ZrMn$_2$Si$_2$ in I4/mmm
functional: r2SCAN
field gradient Vzz (Zr): -3.33 ×10²¹ V/m²
field gradient's asymmetry (Zr): 0.00
quadrupole coupling size (Zr): 14.2 MHz
highest NQR line (Zr): 4.26 MHz
field gradient Vzz (Mn): 3.01 ×10²¹ V/m²
field gradient's asymmetry (Mn): 0.00

V$_3$Mn$_4$Al in Pmmm
functional: r2SCAN
field gradient Vzz (Al): 1.04 ×10²¹ V/m²
field gradient's asymmetry (Al): 0.53
quadrupole coupling size (Al): 3.69 MHz
highest NQR line (Al): 1.05 MHz